Simulation summary

The (110) surface of Rh2Pt3 (I4/mmm) (5.8 Å film) was studied in r²SCAN+SOC, where its work function equals 5.4 eV. The (0001) surface of CaMg3Cu3 (P63/m) (10.6 Å film) was studied in r2SCAN, where its work function equals 3.4 eV. Within PBEsol, a (001) film of Pd<sub>6</sub>NiAl<sub>2</sub> (film thickness ca. 12 Å, Miller indices {110} in the underlying tetragonal lattice, In substitution at the outermost Al positions) is found to have a density of states within about 0.2 eV of the Fermi energy of 0.648 states/eV per atom. Nb<sub>Hf</sub> in Hf<sub>2</sub>Zr<sub>3</sub>Sb<sub>3</sub> (P6<sub>3</sub>/mcm, #193) (1 in every 8 substituted) was studied in r2SCAN, where its density of states within about 0.4 eV of the Fermi energy equals 0.780 states/eV per atom. Within PBEsol, a (11-20) film of NaTiS2 (about 10 Å thick, with Li for the outermost Na) is found to have a work function of 4.2 eV. Within N12, Ti substituting for Sn in Pd6SnTe2 (Cm) (1 in 4) (remark: doubtful: it includes the strain energy of another functional's geometry) is found to have a substitutional energy of 0.0 eV. Within rVV10, P<sub>Se</sub> (site 2 of 4) in TaMo<sub>4</sub>S<sub>6</sub>Se<sub>4</sub> (Cm, #8) (1 in every 8 substituted) is found to have a substitutional energy of 1.1 eV. The (010) surface of HgSnS (P21/m) (11.9 Å film) was studied in r2SCAN, where its ionization potential equals 4.3 eV. Within r²SCAN+D3(BJ), AlSe (aluminum monoselenide) (P6<sub>3</sub>mc, #186) is found to have a computed widest DOS gap near the Fermi level E<sub>F</sub> of 1.488 eV and a computed energy of the lowest unoccupied state relative to the highest occupied state of 1.488 eV. Within r2SCAN, BaPbTa<sub>2</sub>O<sub>6</sub> (P4/mmm, #123) is found to have a computed energy gap of 0.0 eV. Within HSE06, an In2Zn2YLa(11-20) slab (#164) (9.3 Å thick film) is found to have a computed energy gap of 0.0 eV. Within HSE06, a (010) film of Sc<sub>5</sub>HfZn<sub>6</sub> (approximately 14 Å thick, {110} in cubic notation, with lutetium replacing the outermost scandium) is found to have a computed energy gap of 0.0 eV. Within EAM (force field), AgAl6 (R-3m) is found to have an elastic constant C<sub>44</sub> of 25.35 GPa, an isotropic Poisson ratio (VRH) of 0.355, a longitudinal wave velocity of the polycrystalline aggregate of 5.625 km s⁻¹, a shear sound speed (polycrystalline) of 2.667 km s⁻¹ and a θ<sub>D</sub>^el of 350.0 K. Neutral V<sub>Nb</sub> (next to 6 Se) in NbWS<sub>2</sub>Se<sub>2</sub> (P3m1, #156) (48-atom cell, chemical potentials of the pure elements) was studied in r2SCAN (remark: doubtful: it includes the strain energy of another functional's geometry), where its formation energy equals 4.0 eV. Within BLYP, LaPdGaAl (R3m, #160) is found to have a density of states within about 0.2 eV of the Fermi energy of 0.693 states/eV per atom and a mean magnitude of the group velocity on the Fermi surface of 3.766 10⁵ m/s. Zr<sub>3</sub>Ti<sub>5</sub>Co<sub>2</sub>Ag<sub>6</sub> (I4mm, #107) was studied in EAM (force field) (remark: doubtful: it relaxed to a cell whose proportions differ from the given one's by over 8%), where its Voigt–Reuss–Hill shear modulus equals 32.30 GPa, its Hill-averaged Young's modulus equals 88.50 GPa, its highest Γ-point phonon frequency of the simulation cell equals 281.5 cm-1, its mixing enthalpy with respect to P4/mmm Ti<sub>4</sub>CoAg<sub>3</sub> and P4/mmm Zr<sub>4</sub>CoAg<sub>3</sub> equals -15.54 meV per atom, its isotropic Poisson ratio (VRH) equals 0.370 and its longitudinal wave velocity of the polycrystalline aggregate equals 4.564 km s⁻¹. Within PET-OMAD-S+D3(BJ) (machine-learned potential), Cd<sub>Zn</sub> (site 2 of 4) in Hg<sub>2</sub>Zn<sub>4</sub>S<sub>3</sub>Se<sub>3</sub> (P1, #1) (1 in every 8 substituted) is found to have a substitutional energy of 0.3 eV. ZnHg<sub>2</sub>In<sub>3</sub>P<sub>3</sub>S<sub>3</sub> (Cm, #8) was studied in WC, where its hole effective mass m<sub>h</sub>* harmonically averaged over directions equals 0.154 m0. Within optB88-vdW, the (100) surface of NbZnGa (P4/nmm) (7.3 Å film) (remark: doubtful: it includes the strain energy of another functional's geometry) is found to have a surface energy γ of 2.0 J/m2. Within PBEsol, CaPt<sub>4</sub>Ge<sub>2</sub> (P4<sub>2</sub>/mnm, #136) is found to have an E<sub>form</sub> of -0.7 eV per atom. Neutral Br<sub>Pb</sub> (site 1 of 2) in CsNaPb<sub>2</sub>Br<sub>6</sub> (R3, #146) (40-atom cell, chemical potentials of the pure elements) was studied in PBEsol (remark: doubtful), where its formation energy equals 3.1 eV. Within r2SCAN, the Ag<sub>8</sub>Cu (0001) surface (R-3, #148) (6.9 Å thick layer) is found to have a surface energy γ of 0.9 J/m2. Neutral V<sub>Ta</sub> (site 2 of 3) in Ta<sub>3</sub>Mo (Pmma, #51) (32-atom host supercell, Mo-rich regime) was studied in r2SCAN, where its formation energy equals 3.3 eV. Within SevenNet-0 (machine-learned potential), Nb<sub>2</sub>Mn<sub>3</sub>Al (P6<sub>3</sub>/mmc, #194) is found to have a Voigt–Reuss–Hill shear modulus of 45.07 GPa, a Hill-averaged Young's modulus of 125.0 GPa, an elastic constant C<sub>11</sub> of 251.9 GPa, an elastic constant C<sub>12</sub> of 144.9 GPa, an elastic constant C<sub>13</sub> of 146.8 GPa and an elastic constant C<sub>33</sub> of 270.9 GPa. A neutral Se-on-Bi antisite (site 2 of 2) in Bi2Se3 (P21/m) (40-atom cell, Se-rich) was studied in PET-OMAD-S (machine-learned potential), where its formation energy equals 1.0 eV. Within HSE06, the GdCd<sub>2</sub> (11-20) surface (P6/mmm, #191) (9.8 Å thick layer) is found to have a work function of 3.9 eV. Within HSE06, the Mg<sub>5</sub>VO<sub>6</sub> (010) surface (C2/m, #12) (13.4 Å thick layer) (remark: doubtful) is found to have a magnetic moment of 0.2 μB per atom. W<sub>Ti</sub> in ilmenite-type nickel titanate (1 in every 8 substituted) was studied in r²SCAN+rVV10 (remark: not the ground state; doubtful), where its substitutional energy equals 4.5 eV. CaIn<sub>2</sub>Ge<sub>2</sub> (P-3m1, #164) was studied in PBEsol (remark: without LO-TO splitting), where its highest Γ-point phonon frequency equals 189 cm-1. Within rVV10, a sheet of PoSbBr (P3m1) (3 layers) is found to have a cleavage energy E<sub>cl</sub> of 0.7 J/m2. Within HSE06, Zr substituting for Ta (site 2 of 4) in Ta4V5WC5 (P3m1) (25% Zr) is found to have a density of states within about 0.4 eV of the Fermi energy of 0.362 states/eV per atom. MnFePdNi (Cm, #8) was studied in PBEsol+DMFT, where its largest persistent d-electron local moment in the paramagnet equals 2.478 μ_B and its maximum equal-time d-shell moment equals 3.028 μ_B.